DFT results

Calculations on a chlorine-on-oxygen substitution in C9H7NO4Zn (C2/c, #15) (crystallographic site 8f, atomic coordinates (0.06, 0.1, 0.57)) with r2SCAN+rVV10 with HSE06 band edges (remark: further charges may be stable) yield a donor level (+1/0) above E_v of 2.83 eV and a donor level (+1/0) below E_c of 1.86 eV.

Calculations on a beryllium-on-boron substitution in Lu3B5O12 (Pmna, #53) (Wyckoff site 8i, x = 0.2, y = 0.47, z = 0.85) with r2SCAN with HSE06 band edges (remark: further charges may be stable) yield a zero-phonon line energy E_ZPL for capture of an electron by the defect with charge 0 of 5.81 eV, a Franck–Condon shift for electron capture at charge 0 of 1.24 eV, an avg. phonon energy (e⁻ capture at q = 0) of 86 meV, a S (Huang–Rhys, lower bound) for e⁻ capture at q = 0 of 14.4, a classical nonradiative multiphonon (NMP) barrier for electron capture in charge state 0 of 4.22 eV and a vertical emission energy for radiative electron capture by the 0 state of 4.57 eV.

With HSE06, we obtain for the (100) facet of La2OSe2 (Pnma, #62) (outermost layer Se, subsurface La, from the bulk band edges) a CBM depth below vacuum of 2.4 eV.

With r2SCAN, we obtain for the (110) facet of SnZn2SiAs4 (I-42m, #121) (outermost layer a half-occupied layer of Zn, subsurface As) a mean tensile surface stress (τ_11 + τ_22)/2 of 0.4 N/m.